| compound | case | functional | remark | result |
|---|---|---|---|---|
| amorphous In-Ga oxide (In:Ga = 1:2) | O atom (bonded to 1 In and 3 Ga at 1.86 to 2.34 Å), defect-free, quenched sample 6 | HSE06 on r2SCAN geometries | such values missed their lab check; a learned potential made the glass; the sign means little, as η is near 1 | electric quadrupole coupling constant C_Q of the O-17 nucleus -3.49 MHz |
| amorphous In-Ga-Zn oxide (In:Ga:Zn = 1:3:6) | O atom (bonded to 1 In, 2 Ga and 1 Zn; 2.73 Å from the defect) at an O vacancy (charge +2; the missing O was bonded to 1 Ga and 2 Zn; nearest metals Zn at 2.3 Å, Zn at 2.4 Å, Ga at 2.5 Å, Zn at 2.9 Å and Ga at 3.0 Å) | r2SCAN meta-GGA | such values missed their lab check; a learned potential made the glass | electric quadrupole coupling constant C_Q of the O-17 nucleus 1.78 MHz; quadrupolar asymmetry 0.87 |
| amorphous In-Ga oxide (In:Ga = 1:5) | O atom (of a hydroxyl; neighbours Ga at 1.95 Å (which has 5 O), Ga at 2.18 Å (5 O); H at 0.965 Å; 0.97 Å from the defect) at interstitial H (charge -1; as a hydroxyl; nearest metals Ga at 2.6 Å, Ga at 2.7 Å, Ga at 2.8 Å, Ga at 2.9 Å and Ga at 3.0 Å) | LAK on r2SCAN geometries | such values missed their lab check; a learned potential made the glass; metals trap two of the electrons, and in HSE06 such forms are almost never as stable as charge +1; includes a lasting rearrangement of the glass | electric quadrupole coupling constant C_Q of the O-17 nucleus -7.23 MHz; quadrupolar asymmetry 0.30 |
| amorphous In-Zn oxide (In:Zn = 5:1) | O atom (bonded to 4 In; 3.28 Å from the defect) at interstitial H (charge +1; as a hydroxyl; nearest metals In at 2.7 Å, Zn at 2.7 Å, In at 2.8 Å, In at 2.9 Å and In at 3.2 Å) | LAK on r2SCAN geometries | such values missed their lab check; a learned potential made the glass; includes a lasting rearrangement of the glass | electric quadrupole coupling constant C_Q of the O-17 nucleus -2.11 MHz |